Simulation summary

As₄I₃P₃ (Cm) by PBE+D3(BJ) -> volume 25.4 Å³/atom
Li₈OS₃ (Pm3̄m) by PET-OMat-S+D3(BJ) (machine-learned potential) -> volume 12.5 Å³/atom
Ga2LaYO6 (R32) by r2SCAN -> volume 11.4 Å³/atom
Al₈Cu₂IrPt (P422) by PET-MAD-S 1.6 (machine-learned potential) -> volume 15.3 Å³/atom
MnCoFe4O8 (F-43m) by MACE-MPA-0 (machine-learned potential) -> volume 11.6 Å³/atom
ordered Mg₀.₅Cd₀.₅O (P4/mmm) by PBEsol -> volume 11.6 Å³/atom
ordered In₀.₂₅Al₀.₇₅As (Cm) by PBEsol -> volume 24.1 Å³/atom
ordered Si₀.₅Sn₀.₂₅Ge₀.₂₅ (P4̄m2) by PET-OMAD-S (machine-learned potential) -> volume 24.0 Å³/atom